{"compound": "ordered Si0.5Ge0.5 (11-20) surface", "space_group": "#156", "system": "hydrogen-terminated film, 4.0 Å thick", "method": "DFT-r2SCAN", "surface formation energy with respect to the bulk and H2 molecules [J m-2]": 0.211}
{"compound": "4H-SiC (10-10) surface", "system": "hydrogen-terminated film, 10.7 Å thick", "method": "PET-OMat-S+D3(BJ) (machine-learned potential)", "surface formation energy with respect to the bulk and H2 molecules [J m-2]": 0.159}
{"compound": "ordered Sn0.5Ge0.5 (10-10) surface", "space_group": "#186", "system": "hydrogen-terminated film, 7.5 Å thick", "method": "DFT-r2SCAN", "surface formation energy with respect to the bulk and H2 molecules [J m-2]": 0.372}
{"compound": "hexagonal-diamond Ge", "space_group": "P63/mmc", "system": "(10-10) surface, 3.5 Å film, hydrogen-capped", "method": "DFT (LDA)", "surface formation energy with respect to the bulk and H2 molecules [J m-2]": 0.133}
{"compound": "hexagonal diamond Si", "space_group": "P63/mmc", "system": "(0001) surface, 15.9 Å film, hydrogen-capped", "method": "DFT-PBEsol", "remark": "doubtful: it includes the strain energy of another functional's geometry", "surface formation energy with respect to the bulk and H2 molecules [J m-2]": 0.123}